Computed values

Task: estimate the r²SCAN+rVV10 with HSE06 band edges result for a tin-on-indium substitution (Sn_In) in monoclinic InBiTeS2 [P2_1/m].
Answer: no. of unpaired e⁻ (charge +1) 0.00 and no. of unpaired e⁻ (charge 0) 1

Task: estimate the DFT-HSE06 result for a (102)-oriented surface of triclinic In4Cu3AgTe8 [P1] (outermost layer 2 Te, subsurface AgCuIn2, from the bulk band edges).
Answer: electron affinity χ 4.22 eV